Calculated properties

Crystal & Symmetry & Case & Method & Result \\
\hline
cubic Li-Au-Sn compound Li$_{2}$AuSn & F$\bar{4}$3m, No. 216 & - & r²SCAN & net spin moment 0.00 Bohr magnetons per atom \\
LiScO2 & I41/amd & - & r²SCAN & ε$_{inf}$ 3.94; lowest optical phonon frequency at Γ 149 cm⁻¹; ω$_{max}$(Γ) with LO–TO splitting 767 cm⁻¹; mean polar phonon frequency 203 cm⁻¹ \\
rhombohedral SrZrN$_{2}$ (strontium zirconium nitride) & R$\bar{3}$m, No. 166 & - & r²SCAN & electron density-of-states effective mass 0.79 mₑ; electron effective mass in the lightest direction 0.28 mₑ; electron effective mass in the heaviest direction 0.30 mₑ; interband spacing to the next-higher band at the electron band edge 4.46 eV; valence-band DOS effective mass 0.96 mₑ; hole effective mass in the lightest direction 0.44 mₑ \\
Na3Hg6Sn4F23 & P1 & gap: G0W0, wavelength: 589, thickness: 500 & an independent-particle absorption spectrum (r2SCAN, shifted to G0W0's gap) & calculated absorption onset relative to the band gap 0.18 eV; 589 nm refractive index 1.74; birefringence at 589 nm 0.409 \\